First-principles data

a-InGaZnO₄ (low density, 4.75 g/cc), O atom (neighbours Ga at 1.83 Å (which has 4 O), In at 2.08 Å (5 O), Zn at 2.29 Å (5 O); 3.76 Å from the defect) at an O vacancy holding one H (charge -1; as H on metal; the missing O was bonded to 3 In; nearest metals In at 2.0 Å, In at 2.6 Å, In at 2.9 Å, Zn at 3.1 Å and In at 3.6 Å); LAK on r2SCAN geometries (remark: such values missed their lab check; a learned potential made the glass; metals trap two of the electrons, and in HSE06 such forms are almost never as stable as charge +1; the sign means little, as η is near 1); oxygen-17 quadrupolar coupling C_Q -4.14 MHz; η_Q 0.96